[r²SCAN] ZnCr4N3 (space group Cmcm): magnetization M = 0.0 μ_B/atom
[r²SCAN] Ga5Al15O26 (space group R-3m): magnetization M = 0.0 μ_B/atom
[r2SCAN+rVV10] BiAl2O5 (space group P4/mmm): magnetization M = 0.0 μ_B/atom
[r²SCAN] Ho4Ga2AlSi2 (space group Cm) (remark: 4f moments left out): magnetization M = 0.0 μ_B/atom
[r²SCAN] Ge3MoN4 (space group R3m): magnetization M = 0.0 μ_B/atom
[PBEsol] Dy2MgS4 (space group Cmc21) (remark: 4f moments left out): magnetization M = 0.0 μ_B/atom
[r²SCAN] Mg2ScN2H (space group P-3m1): magnetization M = 0.0 μ_B/atom
[HSE06] Ba(VO)2F8·H2O (space group Fdd2): magnetization M = 0.0 μ_B/atom
[r²SCAN] CaMnHf2Se6 (space group Cmc21): magnetization M = 0.0 μ_B/atom
[r2SCAN+rVV10] AgGaSnO2 (space group P1): magnetization M = 0.0 μ_B/atom
[r²SCAN] Fe4AlGeO8 (space group P213): magnetization M = 0.5 μ_B/atom
[r2SCAN+rVV10] Zn3CoTe5 (space group P21/c): magnetization M = 0.0 μ_B/atom
[r²SCAN] CuAuGe (space group Pnma): magnetization M = 0.0 μ_B/atom
[HSE06+D3] MgV2Se4 (space group C2/c) (remark: the magnetic order is undecided): magnetization M = 0.6 μ_B/atom
[r2SCAN+U] LaAgRuO4 (space group Pmc21): magnetization M = 0.0 μ_B/atom
[r²SCAN] BaPd3Si5 (space group P63mc): magnetization M = 0.0 μ_B/atom
[r²SCAN] TiCr2Ir3 (space group Cmmm): magnetization M = 0.0 μ_B/atom
[r2SCAN+U] CuCo3O4 (space group Cmcm): magnetization M = 0.2 μ_B/atom
[r²SCAN] ThMn2GaGe (space group I4mm): magnetization M = 0.0 μ_B/atom
[revTPSS] Zr2Ni6Al5 (space group Pm-3): magnetization M = 0.0 μ_B/atom
[r2SCAN+rVV10] Sc2Au3P4 (space group P1): magnetization M = 0.0 μ_B/atom
[r²SCAN] GaHfN2 (space group P2/m): magnetization M = 0.0 μ_B/atom
[rev-vdW-DF2] La12Cu5Si3BSe12S16 (space group P1): magnetization M = 0.0 μ_B/atom
[HSE06] Cu8Cr4Ge7O24 (space group P2/m) (remark: the magnetic order is undecided): magnetization M = 0.0 μ_B/atom